Calculations on Ag4HgGe2S7 (Cc) with MACE-MPA-0+D3(BJ) (machine-learned potential) yield a formation energy of -0.3 eV/atom.
Calculations on the Sr-Cu-Sn compound SrCu$_{4}$Sn$_{2}$ (I4/mcm) (+2.4% equibiaxial strain in (001), other strain components zero) with PET-MAD-S 1.6 (machine-learned potential) yield an energy relative to the unstrained cell of 10.91 meV/atom and a mean in-plane stress, positive in tension of 3.726 GPa.